[r2SCAN] InGaZnO4 in the amorphous state, In atom (with a share of the trapped electrons; neighbours O at 2.10, 2.13 and 2.14 Å; nearest metal In at 2.79 Å; 2.74 Å from the defect) at interstitial H (charge -1; as a hydroxyl; nearest metals Zn at 2.4 Å, Ga at 2.5 Å, Ga at 2.5 Å, In at 2.7 Å and Zn at 3.2 Å) (remark: a learned potential made the glass; metals trap two of the electrons, and in HSE06 such forms are almost never as stable as charge +1; includes a lasting rearrangement of the glass): change in s-orbital occupation in the atomic sphere relative to the same atom in the defect-free structure = 0.13